First-principles data

formula	symmetry	case	theory	result
SrZr(PO4)2(010)	P-1, No. 2	top layer Sr, then O, from the bulk band edges	r2SCAN	CBM depth below vacuum 0.54 eV
Ruddlesden-Popper Ba4Zr3S10(001)	I4/mmm, No. 139	top layer S, then Ba, from the bulk band edges	HSE06	ionization potential (IP) 4.77 eV